Simulation summary

At the DFT (PBEsol) level, trigonal Ga₂AlInN₂As₂ (P3m1) (1 + 1 superlattice) shows an E_form of -0.04 eV per atom.

At the PET-OMAD-S (machine-learned potential) level, trigonal TaNbPb₂S₄ (P3̄m1) (2 + 2 superlattice) shows a volume of 21.3 Å^3/atom.

At the DFT (LDA) level, monoclinic RbAgY₂F₈ (P2₁/m) (2 + 2 superlattice) shows a me* of 0.76 m_e.

According to DFT (PBE), TiSiGe2 (P-4m2) (1 + 1 superlattice) has a calculated band gap Eg of 0.00 eV.

At the MACE-MPA-0 (machine-learned potential) level, monoclinic Na₄SiGeO₆ (Cm) (2 + 2 superlattice) shows a volume of 13.9 Å^3/atom.

According to DFT (PBEsol), CoRhNi2Cu2 (P3m1) (1 + 1 superlattice) has a D_calc of 9.870 g/cc, an average nearest-neighbour interatomic distance of 2.474 Å, an a-axis length of 2.536 Å, a c of 12.27 Å, a mean bond length at the Co site for 12-fold coordination of 2.499 Å and a mean bond length at the Rh site for 12-fold coordination of 2.563 Å.

At the SCAN level, orthorhombic WVO₄ (Pnc2) (remark: doubtful: it includes the strain energy of another functional's geometry) shows an E_form of -2.39 eV per atom.

According to DFT (PBEsol), hexagonal ZrWN₂ (P6̄m2) has an E_form of -1.10 eV per atom.

According to DFT (LDA), tetragonal ZrTiCr₂N₄ (P4/mmm) (1 + 1 superlattice) has a net magnetic moment μ of 0.68 μB/atom.

At the DFT (PBEsol) level, tetragonal HgZnSiS₄ (I4̄) shows a D_calc of 4.721 g/cc, an average nearest-neighbour interatomic distance of 2.234 Å, an a-axis length of 5.155 Å, a c of 11.18 Å and a mean bond length at the S site for 3-fold coordination of 2.346 Å.

According to MACE-MPA-0 (machine-learned potential), trigonal Cu₂AlInO₄ (P3m1) (1 + 1 superlattice) has a bulk modulus B0 of 112 GPa.

At the MACE-MPA-0 (machine-learned potential) level, PtNiGeSi (Pm) shows a Voigt–Reuss–Hill shear modulus of 61.41 GPa and an isotropic Young's modulus in the Voigt–Reuss–Hill (VRH) scheme of 162.4 GPa.